Simulation summary

r2SCAN+rVV10 with HSE06 band edges gives Pbcn MgNb2O6 (010) covered by R-3c AlF3 (01-12) a valence offset (film less substrate) of -3.87 eV and a conduction offset (film less substrate) of 1.70 eV.
r2SCAN+rVV10 with HSE06 band edges predicts that R-3m RbNdO2 (0001) covered by R-3m KLaO2 (0001), coincidence cell 3 (remark: 4f levels left out) has a valence offset (film less substrate) of 0.345 eV and a conduction offset (film less substrate) of 0.686 eV.
r2SCAN+rVV10 with HSE06 band edges gives R-3c AlF3(10-11) on P3121 AlPO4(0001), fit 2 a valence offset (film less substrate) of -3.11 eV and a conduction offset (film less substrate) of -0.205 eV.
r2SCAN+rVV10 with HSE06 band edges predicts that Pnma SrGd2O4 (100) covered by F-43m ZnTe (110), coincidence cell 2 (remark: 4f levels left out) has a valence offset (film less substrate) of 0.896 eV and a conduction offset (film less substrate) of -2.16 eV.